Q: What does HSE06 on r2SCAN+rVV10 geometries give for a t-HfO2 (110) slab in vacuum (P42/nmc, 8 cation layers) (indexed on a 3.6 × 3.6 × 5.2 Å cell, with 2 H2O taken up on each face per 26 Å² cell) (remark: the same calculation in r2SCAN+rVV10 missed its lab check; the bare film is only metastable; it may have no barrier to the lower form; only metastable)?
A: The adsorption energy per H2O relative to the bare film (negative if favorable) is -1.489 eV.

Q: What does HSE06 on r2SCAN+rVV10 geometries give for a slab model of the orthorhombic Pca21 Hf0.5Zr0.5O2 (001) surface (free-standing, 6 cation layers) (polar axis c, Hf and Zr in alternate planes, 1×2 cell, with 1 × (OH⁻ added on the positive face and H⁺ added on the negative face) per 53 Å² cell) (remark: not checked against measurements; includes the effect of the field from its faces' net charge; rough, as the bare film leaves this phase)?
A: The adsorption energy ΔE_ads of H2O on the bare slab, normalized per pair of surface charges added (negative if stabilizing) is 0.543 eV.